Compound & Symmetry & Method & States at Fermi level with spin-orbit coupling [per eV per atom] \\
\hline
CrCuGa2Pt4 & P4/mmm & DFT-r2SCAN & 0.45 \\
Hf2Pd9Sb & P4/mmm & DFT-r2SCAN & 0.28 \\
AgIn2Ir2Mg5 & P4/mbm & DFT-r2SCAN & 0.28 \\
Ni5AuTe8 & F-43m & DFT-r2SCAN & 0.57 \\
As4AuPt3Sr2 & P-4m2 & DFT-r2SCAN & 0.32 \\
NiPdSb2Sr & P4/nmm & DFT-r2SCAN & 0.52 \\
Cu4Au5Zn & P4/mmm & DFT-r2SCAN & 0.29 \\
MnTe3TlZr & Cmcm & r2SCAN+rVV10 & 0.35 \\